## m-HfO₂, complex of interstitial hydrogen and tungsten substituting for hafnium, charge -1, spin 1, about C1 symmetry, nucleus: O with 1 W at 2.01 Å and 2 Hf at 2.01 to 2.08 Å, 2.01 Å from the atom with the most spin
HSE06 hybrid DFT results
a_iso(¹⁷O): -0.64 MHz
electron–nuclear dipolar coupling constant T for ¹⁷O (A∥ = A_iso + 2T): 2.87 MHz
electric quadrupole interaction constant eQV_zz/h of O-17: -2.01 MHz
ηQ: 0.28
spin-up minus spin-down electron count in the atom's Voronoi cell: 0.092 electrons
spin-up minus spin-down p occupation in the atom's PAW sphere: 0.027 electrons

## monoclinic ZrO₂, complex of scandium substituting for zirconium and nitrogen substituting for oxygen, charge -1, spin 1/2, on the O site with 4 Zr at a mean 2.21 Å, about C1 symmetry, nucleus: O with 4 Zr at 2.14 to 2.32 Å, 2.63 Å from the atom with the most spin
r2SCAN on HSE06 geometries results
remark: this charge is never the stable one; in a test radical the isotropic part was over 25% off the all-electron value
a_iso(¹⁷O): -11.8 MHz
electron–nuclear dipolar coupling constant T for ¹⁷O (A∥ = A_iso + 2T): -4.84 MHz

## alpha-Al2O3 (R-3c), Ir on Al's site, charge -3, spin 1/2, about C1 symmetry, nucleus: O with 3 Al at 1.78 to 1.88 Å, 2.55 Å from the atom with the most spin
DD-PBE0 on HSE06 geometries results
remark: this charge is never the stable one
a_iso(¹⁷O): -15.7 MHz
electron–nuclear dipolar coupling constant T for ¹⁷O (A∥ = A_iso + 2T): -3.14 MHz
electric quadrupole interaction constant eQV_zz/h of O-17: 2.84 MHz
spin-up minus spin-down electron count in the atom's Voronoi cell: 0.023 electrons